{"formula": "ferroelectric orthorhombic HfO₂", "case": "complex of a Sr substitutional on Hf and the H interstitial, ground-state configuration in each charge state", "xc": "DFT-HSE06", "remark": "not checked against measurements", "E_f(strained) − E_f(unstrained) for q = -3 at E_F = E_VBM, hydrostatic ΔV/V_0 = -1.5% [meV]": 368, "E_f(strained) − E_f(unstrained) for q = -3 at E_F = E_VBM, hydrostatic ΔV/V_0 = +1.5% [meV]": -346, "formation energy at -2% (001) biaxial strain relative to the unstrained crystal, charge state -3, Fermi level at the valence band maximum [meV]": 358, "formation energy at +2% (001) biaxial strain relative to the unstrained crystal, charge state -3, Fermi level at the valence band maximum [meV]": -418, "change in defect formation energy at -1% strain under uniaxial stress along [100], charge state -3, Fermi level at the VBM [meV]": 20, "change in defect formation energy at +1% strain under uniaxial stress along [100], charge state -3, Fermi level at the VBM [meV]": -23}
{"formula": "HfN", "sg": "Fm-3m", "case": "I trapped at a vacancy of N, I adjacent to 6 Hf and 12 N, including the cost of creating the N vacancy, relative to gas-phase I2 and pure nitrogen", "xc": "r²SCAN+rVV10 on rescaled r²SCAN geometries", "remark": "not checked against measurements; the small cell strains the trapped impurity, raising its energy", "energy of solution ΔE_sol (ZPE not included) [eV]": 11.79, "solution energy including r2SCAN zero-point energy [eV]": 11.82}
{"formula": "N₂H₄* → NH₂NH* + H* on Ru(0001) precovered with 2.9 CH₂CHCH₂/nm²", "case": "1.02 nm² surface supercell", "xc": "harmonic transition-state theory on optB88-vdW//rev-vdW-DF2", "remark": "the same calculation in rev-vdW-DF2 missed its lab check on clean surfaces' barriers", "log10 of the forward rate constant in s⁻¹ at 200 °C": 7.3, "log10 of the forward rate constant in s⁻¹ at 300 °C": 8.4, "log10 of the forward rate constant in s⁻¹ at 400 °C": 9.2, "log10 of the reverse rate constant in s⁻¹ at 300 °C, per site at unit coverages": 0.5}
{"formula": "ZrSiO4", "sg": "I41/amd", "case": "Au migration by the interstitial mechanism, path: the lowest for long-range travel along one line, charge -1", "xc": "DFT-PBEsol", "remark": "a rival form or path lies close; not checked against measurements", "migration volume (positive if pressure raises the barrier) [Å^3]": 0.7, "slope of migration energy vs. tensile biaxial strain in the (001) plane [meV/%]": -49, "lower limit over orientations of the slope of hopping barrier versus tensile strain, uniaxial loading along [100] [meV/%]": -43, "maximum strain derivative of the migration barrier over orientations, uniaxial stress along [100] (tensile strain positive) [meV/%]": -3}
{"formula": "amorphous-phase Al₃O₃N", "case": "one triplet O2 molecule", "xc": "transition-state theory on rev-vdW-DF2 on r²SCAN+rVV10 geometries", "remark": "not checked against measurements; a learned potential made the glass; the search can miss sites where the gas takes an electron or reacts; for the intact gas, which may also react with the glass; may be too low, as a cell with no path isn't counted; uncertain by an order of magnitude or more; a real film may be far more permeable; in some cells the gas reacts beyond the saddle, or the gas is partly an ion, which semilocal DFT favours, or some of the gas's spin passes to the glass, or the barrier is only a lower bound for its path, or a lower path may be missing", "log10 of the permeability coefficient in mol/(m·s·Pa) at infinite dilution and 25 °C, median over 4 simulation cells": -91.3, "log10 of the permeability coefficient in mol/(m·s·Pa) at infinite dilution and 200 °C, median over 4 simulation cells": -63.5, "log10 of the permeability coefficient in mol/(m·s·Pa) at infinite dilution and 400 °C, median over 4 simulation cells": -49.3}
{"formula": "HfSSe (S/Hf/Se, bottom to top) atop monolayer HfSe₂, AbC BaC stacking", "case": "anion positions in capital letters, lowest plane first, strained to remove the lattice mismatch", "xc": "r²SCAN+rVV10", "remark": "not checked against measurements", "valence band maximum at the Γ point with respect to the top-surface vacuum level [eV]": -5.899, "fraction of the VBM state localized on layer 1 from the bottom [%]": 99, "fraction of the VBM state localized on layer 2 from the bottom [%]": 1, "conduction band minimum at M relative to the top vacuum level [eV]": -5.086, "layer 1 character of the conduction-band minimum (bottom layer = 1) [%]": 99, "layer 2 character of the conduction-band minimum (bottom layer = 1) [%]": 1}
{"formula": "amorphous-phase GeSe₂", "case": "one triplet O2 molecule, guest in the most stable position of one cell, its centre 3.42 Å from the nearest atom of the empty glass, nearest guest–host pair O–Se at 3.30 Å", "xc": "PBE0-D3(BJ) on r²SCAN+rVV10 geometries", "remark": "not checked against measurements; a learned potential made the glass; the search can miss sites where the gas takes an electron or reacts", "E(host + dissolved gas) − E(host) − E(free gas) [eV]": -0.19}
{"formula": "amorphous indium gallium zinc oxide with an atomic ratio of In:Ga:Zn = 1:1:4", "case": "O atom (neighbours Ga at 1.96 Å (which has 4 O), Zn at 1.97 Å (4 O), Zn at 2.14 Å (4 O), Zn at 2.14 Å (4 O); 1.78 Å from the defect) at an O vacancy (charge +2; the missing O was bonded to 1 Ga and 3 Zn; nearest metals Ga at 1.8 Å, Zn at 2.0 Å, Zn at 2.3 Å, Zn at 2.5 Å and Ga at 2.9 Å)", "xc": "HSE06 on r²SCAN geometries", "remark": "such values missed their lab check; a learned potential made the glass", "¹⁷O quadrupolar coupling constant C_Q [MHz]": -4.30, "asymmetry η_Q of the quadrupole coupling tensor": 0.63}
{"formula": "zircon-type HfSiO₄", "case": "Fe substitutional on Hf, charge -2, spin 2, about D2d symmetry, nucleus: Si with 4 O at 1.60 to 1.64 Å, 3.6 Å from the atom with the most spin, mean of 4 alike", "xc": "PBEsol on HSE06 geometries", "remark": "the isotropic part lacks core polarization", "Si-29 contact hyperfine constant [MHz]": -3.51, "b(²⁹Si) (A∥ = a + 2b) [MHz]": -0.49}
{"formula": "clean (100)-oriented copper surface", "case": "one impact of a neutral 25 eV Ar atom, incidence ⊥ surface, two top-layer Cu atoms 0.95 and 1.75 Å off the incident axis, slab T = 0 K, depth from the top host atom (+ below, − above)", "xc": "r²SCAN molecular dynamics", "remark": "one trajectory, not a mean", "projectile's kinetic energy 35.8 fs into the simulation [eV]": 6.83, "projectile's kinetic energy 48.7 fs into the simulation [eV]": 3.55, "projectile's kinetic energy 87.3 fs into the simulation [eV]": 3.04, "projectile's kinetic energy 103.9 fs into the simulation [eV]": 3.29, "projectile's kinetic energy 120.1 fs into the simulation [eV]": 3.33, "projectile's kinetic energy 152.6 fs into the simulation [eV]": 3.31}
{"formula": "clean (110) surface of GaAs", "case": "surface Ga atom (bonded to 3 As, and to O of the adsorbate; 0.5 Å below the adsorbate-free surface's top heavy atom) beside intact adsorbed HCOOH, θ = 0.74 nm⁻²", "xc": "r²SCAN on r²SCAN+rVV10 geometries", "initial-state Bader charge of Ga (no core hole) [e]": 0.86, "Bader charge of Ga with the core hole (hole charge included) [e]": 0.83}
{"formula": "bare (10-10) surface of AlN", "case": "ordered monolayer of the thiol C12H10S (R-SH → RS* + H*, R = biphenyl-4-yl, H* on a surface anion), 2-molecule cell, 2.59 molecules/nm²", "xc": "optB88-vdW on rev-vdW-DF2 geometries", "remark": "not checked against measurements", "per-molecule reaction energy ΔE_r (from the uncoated surface and gaseous reactant, ΔE_r < 0 favorable) [eV]": -3.98}
{"formula": "monoclinic ZrO₂", "case": "complex of a C substitutional on O and a Mg substitutional on Zr, charge +1, spin 1/2, on the O site with 3 Zr at a mean 2.09 Å, about C1 symmetry, nucleus: Mg with 4 O at 1.95 to 2.05 Å and 1 C at 2.10 Å, part of the defect, 2.1 Å from the atom with the most spin", "xc": "DFT-HSE06", "remark": "this charge is never the stable one; the isotropic part lacks core polarization", "principal value of A(²⁵Mg) with the lowest magnitude [MHz]": -39.8, "²⁵Mg HFC principal component A_ii (middle in magnitude) [MHz]": -39.8, "largest-magnitude ²⁵Mg A-tensor eigenvalue [MHz]": -49.3}
{"formula": "otherwise H-covered Si(110)", "case": "band of the Si-H stretch of SiH bonded to Ge and two Si (one mode per cell) at the reacting site after the step Br* + H* → HBr(g) (at two bonded surface atoms (Ge-Br and Ge-H)), 1.3 nm² cell", "xc": "r²SCAN+rVV10", "remark": "the product may have lower forms", "band position (harmonic approximation) [cm⁻¹]": 2129, "Morse-corrected vibrational frequency [cm⁻¹]": 2048, "vibrational wavenumber in the harmonic approximation with hydrogen exchanged for deuterium [cm⁻¹]": 1531}
{"formula": "SiC", "sg": "F-43m", "case": "sheared along [1-10] on (110), cell otherwise free to relax", "xc": "RPBE", "true (Cauchy) shear stress when sheared by 1.4% [GPa]": 1.78, "true (Cauchy) shear stress when sheared by 3.5% [GPa]": 4.43, "true (Cauchy) shear stress when sheared by 7% [GPa]": 8.73, "true (Cauchy) shear stress when sheared by 10.5% [GPa]": 12.8, "true (Cauchy) shear stress when sheared by 14% [GPa]": 16.5, "true (Cauchy) shear stress when sheared by 17.5% [GPa]": 19.9}
{"formula": "dissociation of adsorbed Zr(CH₃O)(CH₃) into adsorbed Zr(CH₃) and CH₃O on Si-terminated ZrSi₂(021) (lattice parameters c < a < b)", "xc": "r²SCAN+rVV10//rev-vdW-DF2", "remark": "this method puts whole depositions too far uphill", "energy change of the surface reaction, each species adsorbed on its own [eV]": 0.07}
{"formula": "amorphous In-Ga-Zn oxide (In:Ga:Zn = 3:2:1)", "case": "O atom (neighbours Ga at 1.83 Å (which has 3 O), Ga at 1.88 Å (4 O), Zn at 2.01 Å (4 O); 1.74 Å from the defect) at an O vacancy (charge 0; the missing O was bonded to 1 In, 1 Ga and 1 Zn; nearest metals Zn at 2.1 Å, In at 2.3 Å, Ga at 2.5 Å, Ga at 2.6 Å and Zn at 3.2 Å), 1 eV broadening, energy scale calibrated to ZnO's measured peak", "xc": "r²SCAN with half a core hole", "remark": "such values missed their lab check; a learned potential made the glass", "photon energy at which the O K-edge absorption cross section first reaches 0.25 Mb [eV]": 531.70, "intensity-weighted mean energy of the O K-edge absorption (528–548 eV) [eV]": 539.48, "O K-edge NEXAFS peak position (1st of 4) [eV]": 537.2, "O K-edge photoabsorption peak location (no. 2 of 4) [eV]": 540.2, "photon energy at the 3rd of 4 O K-edge absorption maxima [eV]": 543.6, "position of the 4th of 4 absorption peaks at the O K edge [eV]": 545.2}
{"formula": "non-crystalline Ga-Zn oxide of metal composition Ga:Zn = 2:1", "case": "Zn atom (bonded to 4 O at 1.90 to 2.26 Å), pristine structure from quench run 4", "xc": "LAK on r²SCAN geometries", "remark": "such values missed their lab check; a learned potential made the glass", "⁶⁷Zn quadrupole coupling C_Q (eQV_zz/h) [MHz]": 24.3}
{"formula": "gas-phase dissociative electron attachment e⁻ + Cu(acac)(C2Me2) → Cu(acac)⁻ + MeC≡CMe", "case": "C2Me2: 2-butyne, acac: acetylacetonato", "xc": "ωB97M-V//ωB97X-D3(BJ)", "remark": "not checked against measurements", "thermochemical onset at 0 K [eV]": 1.24}
{"formula": "non-crystalline In-Zn oxide of metal composition In:Zn = 1:5", "case": "O atom (bonded to 3 Zn; to 4 Zn without the defect; 3.20 Å from the defect) at an O vacancy holding one H (charge +1; as H on metal; the missing O was bonded to 4 Zn; nearest metals Zn at 1.9 Å, Zn at 2.0 Å, Zn at 2.1 Å, Zn at 2.1 Å and Zn at 3.5 Å)", "xc": "DFT-r2SCAN", "remark": "not checked against measurements; a learned potential made the glass; without the cell's charged background, about 0.2 eV higher per unit of positive charge; with the core hole its sign may differ", "ΔE_B(O 1s, initial state) with respect to the pristine-film O average [eV]": -0.14, "defect-induced initial-state shift in the O 1s binding energy of the same atom [eV]": -0.34}
{"formula": "surface reaction CH₂C_ads → CHC_ads + H_ads on RuAl(110), Al/Ru termination", "xc": "harmonic transition-state theory on RPBE//rev-vdW-DF2", "log10 of the forward rate constant in s⁻¹ at 200 °C": 6.4, "log10 of the forward rate constant in s⁻¹ at 300 °C": 7.6, "log10 of the forward rate constant in s⁻¹ at 400 °C": 8.5, "log10 of the reverse rate constant in s⁻¹ at 300 °C, per site at unit coverages": 8.1}
{"formula": "amorphous indium gallium zinc oxide with an atomic ratio of In:Ga:Zn = 1:2:1", "case": "O atom (bonded to 1 In, 1 Ga and 1 Zn; 2.38 Å from the defect) at an O vacancy holding two H (charge +2; as one H on metal and a hydroxyl; the missing O was bonded to 2 In, 1 Ga and 1 Zn; nearest metals Zn at 2.0 Å, In at 2.2 Å, In at 2.3 Å, Ga at 2.5 Å and In at 3.4 Å)", "xc": "DFT-r2SCAN", "remark": "such values missed their lab check; a learned potential made the glass; the sign means little, as η is near 1", "¹⁷O quadrupolar coupling constant C_Q [MHz]": 3.92, "asymmetry η_Q of the quadrupole coupling tensor": 1}
{"formula": "single layer of SnS-type SnSe", "case": "in a form that is relaxed from a start with the two planes slid opposite ways, and the metals close together between the chalcogens, on the polar form's lattice", "xc": "r²SCAN+rVV10", "remark": "not checked against measurements", "energy difference ΔE relative to the polar phase [meV per 4-atom cell]": 221.90}
{"formula": "one extra Y atom in amorphous SiC:H containing 42% H", "case": "averaged over the lowest-energy site in each cell", "xc": "r²SCAN+rVV10 on r²SCAN geometries", "remark": "not checked against measurements; the glass is a bond-switching model; charge or spin leaves the guest in some cells", "trap level E_t − E_v (0/1+) [eV]": 1.75}